First-principles data

Calculations on Li<sub>5</sub>In<sub>4</sub> [P-3m1, No. 164] (uniaxially strained by +1.6% along [11-20]) with r²SCAN yield a unit-cell edge length a of 4.746 Å, a c lattice constant of 8.838 Å, a mass density of 4.710 g/cm3, a mean NN distance of 2.878 Å, a shortest In nearest-neighbour distance of 2.844 Å and a maximum first-shell In–neighbour separation r<sub>max</sub> of 3.526 Å.